First-principles data

We ran r²SCAN on the Al_{Si}-Zn_{Si} complex in Si-I (energetically preferred configuration in each charge state) and found that its trace of the relaxation volume tensor for q = -1, E_F at the VBM is 6.8 Å³, its relaxation volume in charge state -1 with the Fermi level at the conduction band minimum is 9.7 Å³, its biaxial strain coefficient of the formation energy ((001) plane, tensile strain positive) in charge state -1, Fermi energy at the valence-band maximum is -52 meV/%, its strain derivative of the defect formation energy for uniaxial stress along [110] (tensile strain positive), charge state -1, E_F at the VBM, minimum over defect orientations is -76 meV/% and its maximum strain derivative of the defect formation energy over orientations, uniaxial tension along [110], charge state -1, Fermi level at the VBM is 27 meV/%.
We ran harmonic transition-state theory on r²SCAN+rVV10//rev-vdW-DF2 on the surface reaction Al(CH3)3I* + ZrI3* → Al(CH3)2I* + Zr(CH3)I3* on an Al-terminated (110) slab of D0_23 ZrAl3 (remark: the same calculation in rev-vdW-DF2 missed its lab check on barriers; the saddle is only one stage's, and another may be higher; the barrier may be too low, as DFT didn't follow the whole path; DFT didn't follow the whole path) and found that its log10(k_rev/s⁻¹) at 300 °C, per site at unit coverages is 3.0.
When a Ga atom (bonded to 4 O; to 5 O without the defect; 2.19 Å from the defect) at an O vacancy (charge +2; the missing O was bonded to 3 Ga; nearest metals Ga at 2.0 Å, Ga at 2.2 Å, Ga at 2.3 Å, Ga at 3.2 Å and In at 3.5 Å) in a-InGaO (In:Ga = 1:1) is calculated with LAK on r²SCAN geometries (remark: such values missed their lab check; a learned potential made the glass), the ⁷¹Ga C_Q is 12.9 MHz.
We ran r²SCAN on an isolated 0.75 nm thick (101) slab of tetragonal CuAl2 (I4/mcm, no. 140) (atomic layers: 12, termination: Al on Cu (both surfaces), as-cut outer layer spacing: 0.34 Å, adsorbate: F (ordered, top surface), coverage: 4.3 atoms/nm², temperature: 300 K, current direction: [010]) (remark: not checked against measurements) and found that its width-normalized ballistic conductance at ΔE_F = -0.2 eV is 5.67 G₀/nm, its width-normalized ballistic conductance at ΔE_F = -0.1 eV is 6.02 G₀/nm, its width-normalized ballistic conductance at ΔE_F = +0.1 eV is 5.72 G₀/nm and its width-normalized ballistic conductance at ΔE_F = +0.2 eV is 5.49 G₀/nm.
We ran binary-encounter-Bethe (BEB) theory on G0W0 levels//ωB97X-D3(BJ) on gaseous Cr(CO)5(NCMe) (name: (acetonitrile)pentacarbonylchromium) (remark: not checked against measurements) and found that its peak total electron-impact ionisation cross-section is 26.8 Å² and its electron energy at the peak of the ionisation cross section is 89 eV.
We ran PBEsol ΔSCF on r²SCAN+rVV10 geometries on a surface Cu atom (bonded to 9 Cu, and to Cl and Ge of the adsorbate; 0.1 Å above the adsorbate-free surface's top heavy atom; one of 2 alike) beside intact adsorbed GeCl2 on clean (111) surface of copper (adsorption density 1.14 nm⁻²) (remark: its lab check passed, but had no case like this; at best metastable, as a reacted form is lower) and found that its Cu 2p3/2 core-level binding energy (CLBE, Fermi-level reference, aligned to one measured peak) is 932.73 eV and its Cu 2p3/2 chemical shift referenced to the substrate's own Cu 2p3/2 line is -0.08 eV.
When gaseous W(CO)4(thf) (name: tetracarbonyl(tetrahydrofuran)tungsten) is calculated with binary-encounter-Bethe (BEB) theory on G0W0 levels//ωB97X-D3(BJ) (remark: not checked against measurements), the 8 eV total electron ionisation (EI) cross-section is 0.506 Å², the 10 eV total electron ionisation (EI) cross-section is 1.90 Å², the 12 eV total electron ionisation (EI) cross-section is 3.11 Å², the 15 eV total electron ionisation (EI) cross-section is 5.35 Å², the 20 eV total electron ionisation (EI) cross-section is 11.5 Å² and the 30 eV total electron ionisation (EI) cross-section is 20.9 Å².
We ran r²SCAN ΔSCF on r²SCAN+rVV10 geometries on a C atom (bonded to 3 H and C; one of 2 alike) of intact adsorbed AlMe2(OiPr) on clean MgO(100) slab (adsorption density 0.71 nm⁻²) (remark: its lab check passed, but had no case like this) and found that its C 1s core-level binding energy (CLBE, from the surface's pre-adsorption vacuum level, aligned to one measured peak) is 289.31 eV.
We ran r²SCAN on BP (space group F-43m) doped with O to 1.3×10²¹ cm⁻³ (3.12% substitution of P) (neutral impurities periodically arranged on sites of 3m symmetry, undoped crystal's r2SCAN cell dimensions, no spin-orbit interaction) (remark: not checked against measurements) and found that its minority-spin energy shift of the lowest split CBM component (doped minus undoped) is -0.121 eV, its spectral weight w of the lowest-lying sublevel of the minority-spin conduction-band edge is 50 %, its doping-induced shift of the second-lowest level of the split conduction band edge (minority spin) is 0.182 eV, its spectral weight of the second-lowest CBM-derived level (minority spin) is 34 %, its minority-spin doping-induced shift of the third-lowest split conduction band edge level is 0.528 eV and its spectral weight of the third-lowest CBM-derived level (minority spin) is 12 %.
When CH3O* → HCHO* + H* on Ir(100) is calculated with RPBE//rev-vdW-DF2 (remark: not checked against measurements), the reaction energy E_rxn, non-interacting separate adsorbates is -0.15 eV.
When the gas-phase proton-transfer reaction SiF3NH2 + NH3 → SiF2(NH2)2 + HF is calculated with ωB97X-D3(BJ), the singlet TS entropy relative to isolated reactants (T = 298 K, p = 1 bar) is -167.1 J/(mol K) and the ZPE contribution to ΔH‡ relative to the separated reactants on the singlet surface is 3.7 kJ/mol.
When the O-O pair (interstitial O) in Mo (Im-3m) (108-site supercell) is calculated with RPBE on rescaled r²SCAN geometries (remark: not checked against measurements; the interaction reaches far, so further shells and periodic images may matter), the binding energy of the lowest-energy configuration found (positive = attractive) is 0.938 eV.
We ran LAK on r²SCAN geometries on an O atom (bonded to 2 In and 1 Ga; 3.25 Å from the defect) at an O vacancy (charge 0; the missing O was bonded to 2 In and 1 Ga; nearest metals In at 1.9 Å, In at 2.1 Å, Ga at 2.1 Å, In at 3.4 Å and In at 3.5 Å) in a-InGaO (In:Ga = 3:1) (remark: such values missed their lab check; a learned potential made the glass; it may ionize in a larger cell) and found that its electric quadrupole coupling constant C_Q of the O-17 nucleus is 5.21 MHz.
We ran GGA-PBEsol on the band of the rock of CH3 bonded to N (the lower in wavenumber of 2 such; one mode per cell) at the reacting site after the step N-Hf(NH2)(NEtMe)2* + NH3 → N-Hf(NH2)2(NEtMe)* + HNEtMe (earlier: Hf(NEtMe)4 binds at N-H and loses NEtMe as HNEtMe, then NH3 replaces the grafted group's NEtMe with NH2, releasing HNEtMe) on β-Si3N4(0001) with 6.0 NH2 and 6.0 NH per nm² (1.5 nm² cell) (remark: not checked against measurements; the product may have lower forms) and found that its IR band intensity per simulation cell (electric field along the surface normal) is 0.0 km/mol.
When an O atom (neighbours Ga at 1.83 Å (which has 4 O), Ga at 1.84 Å (4 O), Zn at 1.94 Å (4 O); 2.25 Å from the defect) at an O vacancy (charge 0; the missing O was bonded to 2 Ga and 1 Zn; nearest metals Ga at 1.4 Å, Ga at 1.7 Å, Zn at 2.3 Å, Ga at 3.1 Å and Ga at 3.1 Å) in a-GaZnO (Ga:Zn = 2:1) (1 eV smearing, energy calibration from the experimental ZnO peak position) is calculated with LAK with a full core hole on r²SCAN geometries (remark: not checked against measurements; a learned potential made the glass), the O K-edge XAS peak cross-section (1st of 2 peaks) is 1.13 Mb and the maximum cross-section σ_max of O K-edge absorption peak 2 of 2 is 0.44 Mb.
When an ordered monolayer of the phosphonic acid C4H11O3P (R-PO(OH)2 → RPO3H* + ½ H2, R = butyl) on (110) face of bare niobium (5.21 molecules per square nanometre, with 2 in the computational cell) is calculated with optB88-vdW on rev-vdW-DF2 geometries (remark: this kind of calculation missed its lab check; such changes were mostly too negative; noisy by about 0.05 eV), the work function shift relative to the uncoated surface is -2.50 eV.
We ran DD-PBE0 on an O vacancy holding one H in amorphous In-Hf-Zn oxide (In:Hf:Zn = 3:1:2) (mean over sites, Fermi level at the conduction band minimum, against ½O2 and ½H2) (remark: a learned potential made the glass; not checked against measurements) and found that its defect formation energy E^f[X^q] for q = +1 is 3.83 eV.
When the reaction O-H* + O-B(OEt)2* → (O)2B(OEt)* + EtOH (later ligand exchange; following O-H* + B(OEt)3 → O-B(OEt)2* + EtOH; the grafted B is bonded to one O of the surface) on OH-terminated amorphous SiO2 (4.1 OH nm⁻²) (A_cell = 1.45 nm²) is calculated with r²SCAN+rVV10 (remark: one patch of a glass that a learned potential made), the saddle-point distance R(H···O) of the bond formed in the reaction is 1.18 Å, the saddle-point distance R(B···O) of the bond formed in the reaction is 1.64 Å, the TS bond length of the scissile O-H bond is 1.23 Å, the TS bond length of the scissile B-O bond is 1.52 Å and the imaginary wavenumber of the transition state (lower limit) is 918 1/cm.
We ran RPBE on r²SCAN geometries on one impact of a neutral 25 eV Ar atom on clean amorphous InGaZnO4 surface (normal incidence, aimed at a point 0.1 Å from the middle of the widest gap between the top atoms, trajectory passing 1.13 Å from O 1.8 Å below the top and 1.83 Å from Zn 2.4 Å below the top, slab at 0 K, at peak force on the projectile) (remark: not checked against measurements; one trajectory, not a mean; a learned potential made the glass) and found that its system potential energy measured from that of the unperturbed target and the free projectile is 14.66 eV.
When an In atom (bonded to 6 O at 2.08 to 2.51 Å) in amorphous In-Zn oxide (In:Zn = 2:1) (defect-free, quenched sample 6) is calculated with r²SCAN with semicore states (remark: such values missed their lab check, which had only other elements; a learned potential made the glass), the nuclear quadrupole interaction constant C_Q(¹¹⁵In) is -339 MHz.
When Hf solute in hexagonal Zr (P63/mmc, no. 194) is calculated with RPBE on r²SCAN geometries (remark: the same calculation in r2SCAN missed its lab check on differences between solutes), the Q_vac (equilibrium, from the most stable site) is 2.89 eV.
We ran HSE06 ΔSCF on r²SCAN+rVV10 geometries on a C atom (in CHO2; bonded to H and 2 O) of reacted HCOOH (split into CHO2 (on Zn) and H (on O)) on hydroxylated wurtzite ZnO(10-10), with 3.0 terminal OH, 3.0 bridging OH and 3.0 H2O per nm² (coverage 0.75 per nm²) (remark: other products may be lower; less sure, as electrons probably drifted into a level that the hole pulls down) and found that its C 1s core-level binding energy (CLBE, from the surface's pre-adsorption vacuum level, aligned to one measured peak) is 293.52 eV.
We ran DD-PBE0 on HSE06 geometries on Ca on Hf's site next to Ta on Hf's site in monoclinic HfO2 (P21/c) (charge 0, spin 1/2, about C1 symmetry, nucleus: Ta with 7 O at 1.87 to 2.24 Å, part of the defect, 3.85 Å from the atom with the most spin) (remark: transition-metal guests' couplings missed their lab check; this charge is never the stable one; the isotropic part lacks core polarization) and found that its ¹⁸¹Ta anisotropic hyperfine parameter b (A∥ = a + 2b) is 0.11 MHz.
We ran HSE06 on r²SCAN geometries on an O atom (bonded to 1 In and 3 Zn; 3.07 Å from the defect) (the lower in coupling of 2 such) at an O vacancy (charge 0; the missing O was bonded to 4 Zn; nearest metals Zn at 1.5 Å, Zn at 1.6 Å, Zn at 1.7 Å, Zn at 2.9 Å and Zn at 3.2 Å) in amorphous 5:1:6 indium-gallium-zinc oxide (remark: such values missed their lab check; a learned potential made the glass) and found that its electric quadrupole coupling constant C_Q of the O-17 nucleus is -2.55 MHz.